First-principles data

compound; space group; method; average volume per atom [Å³/atom]
Br1 Ge1 La1 Zn1; No. 166; r²SCAN+rVV10; 26.6